Computed values

formula & space group & system & functional & remark & oxygen-17 hyperfine interaction tensor eigenvalue closest to zero [MHz] & ¹⁷O A-tensor eigenvalue of intermediate magnitude [MHz] & principal component of A(¹⁷O) with the largest absolute value [MHz] & core spin-polarisation contribution to A$_{iso}$(¹⁷O) [MHz] \\
\hline
alpha-quartz SiO2 & P3221 & Sn on Si's site next to interstitial O, charge +2, spin 1, about C1 symmetry, nucleus: O with 1 O at 1.22 Å and 1 Si at 1.92 Å, 1.22 Å from the atom with the most spin & HSE06 & - & 23.6 & -59.6 & -93.5 & 53.2 \\
monoclinic hafnia & P2$_1$/c, No. 14 & F$_\text{O}$-N$_\text{i}$ pair, charge +1, spin 1/2, on the O site with 3 Hf at a mean 2.08 Å, about C1 symmetry, nucleus: O with 4 Hf at 2.13 to 2.27 Å, 2.77 Å from the atom with the most spin & HSE06 & this charge is never the stable one & -9.68 & -9.72 & -23.3 & 3.44 \\
α-aluminum oxide & - & Cu$_\text{i}$, charge +2, spin 1/2, about Ci symmetry, nucleus: O with 4 Al at 1.84 to 2.00 Å, 4.61 Å from the atom with the most spin, mean of 4 alike & HSE06 & - & -0.46 & -0.46 & -1.95 & 0.30 \\
IGZO (InGaZnO$_4$) & P2/m, No. 10 & Al$_\text{Ga}$-O$_\text{i}$ pair, Ga and Zn ordered in rows, charge +1, spin 1/2, about Cs symmetry, nucleus: O with 1 O at 1.31 Å and 2 In at 2.27 Å, part of the defect, 1.31 Å from the atom with the most spin & HSE06 & - & 41.0 & 44.4 & -189 & 62.8 \\